First-principles data

Crystal & Symmetry & Functional & Calculated smallest direct gap [eV] & measured \\
\hline
rock-salt MgSe & Fm$\bar{3}$m & TASK & 5.130 & MgSe (zinc blende, F-43m): band gap = 4.05 eV (300 K) \\